formula	case	method	remark	result
interstitial H atom in amorphous InGaSnZnO of composition In:Ga:Sn:Zn = 2:1:1:2	145-atom cell, configuration 5	DD-PBE0 + transition-state theory with r2SCAN prefactors	a learned potential made the glass; the activation energy is too high, to judge by measurements on In-Ga-Zn oxides	log10 of the defect's diffusivity in cm²/s (charge +1, at 100 °C) -18.6; log10 of the defect's diffusivity in cm²/s (charge +1, at 200 °C) -14.8; log10 of the defect's diffusivity in cm²/s (charge +1, at 300 °C) -12.4; log10 of the defect's diffusivity in cm²/s (charge +1, at 400 °C) -10.7
H interstitial in low-density amorphous InGaZnO4 (5.24 g/cm³)	average of all samples	DD-PBE0 + transition-state theory with r2SCAN prefactors	a learned potential made the glass; the activation energy is too high, to judge by measurements	log10 of the defect's diffusivity in cm²/s (at 100 °C, Fermi level at the conduction band minimum, with trapping at charge -1) -23.8; log10 of the defect's diffusivity in cm²/s (at 200 °C, Fermi level at the conduction band minimum, with trapping at charge -1) -19.0; log10 of the defect's diffusivity in cm²/s (at 300 °C, Fermi level at the conduction band minimum, with trapping at charge -1) -15.9; log10 of the defect's diffusivity in cm²/s (at 400 °C, Fermi level at the conduction band minimum, with trapping at charge -1) -13.7